DFT results

compound & symmetry & case & theory & remark & ionization energy [eV] \\
\hline
clinopyroxene CaNiGe$_2$O$_6$ (110) & - & - & r²SCAN & - & 6.55 \\
AgInTe2 & P-4m2 & (001) surface & r²SCAN+rVV10 & - & 5.20 \\
Ag$_2$PbGeS$_4$ (100) & Ama2 & - & r²SCAN & - & 5.08 \\
(NH$_4$)$_2$NaAlF$_6$ (111) & Fm$\bar{3}$m & - & r²SCAN & - & 6.74 \\
orthorhombic magnesium tin nitride (120) & - & - & r²SCAN+rVV10 & - & 4.72 \\
Zn2BeO3 & Cc & (010) surface & r²SCAN+rVV10 & - & 6.60 \\
Ca2MgTeO6 & P21/c & (011) surface & r²SCAN+rVV10 & - & 5.11 \\
CsSb$_2$F$_7$ (11$\bar{1}$) & C2/c & - & r²SCAN+rVV10 & - & 7.09 \\
As$_4$Te$_4$ (021) & P2$_1$/c & - & r²SCAN+rVV10 & - & 4.82 \\
Sr2ZnN2 & I4/mmm & (110) surface & r²SCAN & - & 3.24 \\
eight-layer shifted hexagonal perovskite Ba$_8$CoNb$_6$O$_{24}$ (0001) & - & - & r²SCAN & - & 3.58 \\
BaGeTeO6 & P312 & (2-1-12) surface & r²SCAN+rVV10 & - & 6.58 \\
NiGe(BO$_3$)$_2$ (10$\bar{1}$4) & R$\bar{3}$ & - & r²SCAN+U+rVV10 & - & 7.40 \\
(101̄1) RbLi₆TaO₆ surface & R3̄m, #166 & - & r²SCAN+rVV10 & - & 3.67 \\
HfTi$_2$N$_4$ (001) & Cmcm & - & r²SCAN & - & 5.49 \\
Nd$_3$Se$_2$I$_5$ (010) & Pnma & - & r²SCAN+rVV10 & 4f levels left out & 6.49 \\
BeSnP2 & I-42d & (100) surface & r²SCAN+rVV10 & - & 5.51 \\
sulvanite Cu3NbTe4 & P-43m & (100) surface & r²SCAN+rVV10 & - & 4.56 \\
NaTmMo$_2$O$_8$ (100) & P4/nnc & - & r²SCAN & 4f levels left out & 8.08 \\
CsNaCdS2 & I-4m2 & (001) surface & r²SCAN & - & 3.31 \\
ErPdSb & F-43m & (100) surface & r²SCAN & 4f levels left out & 3.59 \\
strontium thiogallate (011) & Cccm & - & r²SCAN & - & 6.65 \\
Pb$_4$TiO$_{10}$ (112) & P$\bar{1}$ & - & r²SCAN & - & 7.26 \\
Sr$_2$MnSn$_2$O$_8$ (100) & C2/m & - & r²SCAN+U & - & 3.43 \\